DFT results

At the revTPSS level, an interstitial O atom in Re3Nb5 in Im-3m (remark: in a cell of 16 atoms) shows a single-atom oxygen binding energy in the host of 1.37 eV and a change in cell volume induced by one extra oxygen atom of 9.0 Å^3. According to r²SCAN, an O self-interstitial in TaCu5Nd2Ba4O14 in P4/mbm (remark: 4f moments left out) has a single-atom oxygen binding energy in the host of 1.16 eV, a change in cell volume induced by one extra oxygen atom of -0.1 Å^3, a ΔM_tot of the cell on adding one O atom of 0.00 Bohr magnetons and a magnitude of ΔV on incorporation of one O atom of 0.1 Å^3. According to r²SCAN, interstitial O in Ba3ZnO4 in Cmm2 has a single-atom oxygen binding energy in the host of 1.26 eV, a change in cell volume induced by one extra oxygen atom of -2.6 Å^3 and a ΔM_tot of the cell on adding one O atom of 0.00 Bohr magnetons. According to r²SCAN, an interstitial O atom in Nb3As in Pm-3n (remark: in a cell of 16 atoms) has a single-atom oxygen binding energy in the host of 2.28 eV and a change in cell volume induced by one extra oxygen atom of 12.7 Å^3. At the r²SCAN level, an interstitial O atom in AlNb4Sb2 in I4/mcm shows a single-atom oxygen binding energy in the host of 2.12 eV, a change in cell volume induced by one extra oxygen atom of 10.8 Å^3 and a ΔM_tot of the cell on adding one O atom of 0.00 Bohr magnetons. At the PBEsol level, an O self-interstitial in TaCu5La2Ba4O14 in P4/mbm shows a single-atom oxygen binding energy in the host of 1.00 eV, a change in cell volume induced by one extra oxygen atom of -3.1 Å^3, a ΔM_tot of the cell on adding one O atom of -0.59 Bohr magnetons and a magnitude of ΔV on incorporation of one O atom of 3.1 Å^3. At the r²SCAN+U level, an O self-interstitial in Fe4Sr4O11 in Cmmm (remark: may include the filling of a band) shows a single-atom oxygen binding energy in the host of -0.16 eV. According to r²SCAN, an O self-interstitial in Cs11Sb3O13 in P1 has a single-atom oxygen binding energy in the host of 1.22 eV, a change in cell volume induced by one extra oxygen atom of -8.2 Å^3 and a ΔM_tot of the cell on adding one O atom of 0.00 Bohr magnetons. At the r²SCAN level, an O self-interstitial in V2SnO7 in Pa-3 shows a single-atom oxygen binding energy in the host of -1.24 eV, a change in cell volume induced by one extra oxygen atom of 6.3 Å^3 and a ΔM_tot of the cell on adding one O atom of 0.00 Bohr magnetons. At the r²SCAN+rVV10 level, an O self-interstitial in NbBi12O20 in I23 shows a single-atom oxygen binding energy in the host of 3.63 eV, a change in cell volume induced by one extra oxygen atom of 9.6 Å^3 and a ΔM_tot of the cell on adding one O atom of 0.00 Bohr magnetons. At the r²SCAN level, an interstitial O atom in A15 Ta3Sb shows a single-atom oxygen binding energy in the host of 2.17 eV, a change in cell volume induced by one extra oxygen atom of 11.3 Å^3 and a ΔM_tot of the cell on adding one O atom of 0.00 Bohr magnetons. According to r²SCAN, an O self-interstitial in ZnBa2O3 in Imm2 (remark: may include the filling of a band) has a single-atom oxygen binding energy in the host of 0.99 eV.